- Zr2Be (I4/mcm): r2SCAN ΔEf -0.1 eV/atom
- TlAlSe2 (I4/mcm): HSE06+D3 ΔEf -0.8 eV/atom
- AuK2As (Cmcm): HSE06 ΔEf -0.6 eV/atom
- TlCdNi3S2 (R-3m): PBEsol ΔEf -0.4 eV/atom
- CuMoTi5Ge (Pmm2): PBEsol ΔEf -0.3 eV/atom
- antimony arsenide (Fm-3m): r2SCAN+rVV10 ΔEf 0.1 eV/atom
- AgTh2Si3 (P-6m2): PBEsol ΔEf -0.7 eV/atom
- LiCsH2 (P4/mmm): r2SCAN ΔEf -0.2 eV/atom